DFT results

formula; system; theory; remark; quadrupole coupling C_Q of ⁶⁷Zn [MHz]
a-InZnO (In:Zn = 1:5); Zn atom (bonded to 5 O at 1.95 to 2.21 Å), defect-free, quenched sample 6; LAK on r2SCAN geometries; "such values missed their lab check; a learned potential made the glass; the sign means little, as η is near 1"; 9.2